Simulation summary

HfWO5 in Pmn21 by GGA-PBEsol => heat of formation -2.70 eV/atom
LaLuO3 in P3m1 by PW91 (remark: doubtful: it includes the strain energy of another functional's geometry) => heat of formation -3.41 eV/atom
Li6In5Sn in P3m1 by GGA-PBE => heat of formation -0.24 eV/atom
YZrFe4 in F-43m by GGA-PBEsol => heat of formation -0.20 eV/atom
YAlGa2N4 in Pm by GGA-PBE => heat of formation -0.81 eV/atom
Hf2SSe3 in P-3m1, P-3m1 order with 12% unlike pairs by r2SCAN meta-GGA (remark: doubtful: it includes the strain energy of another functional's geometry) => heat of formation -1.61 eV/atom
WReS2Se2 in R3m by MACE-MPA-0 (machine-learned potential) (remark: doubtful: it includes the strain energy of another functional's geometry) => heat of formation -0.41 eV/atom
WPt in R-3m by SevenNet-l3i5 (machine-learned potential) => heat of formation -0.08 eV/atom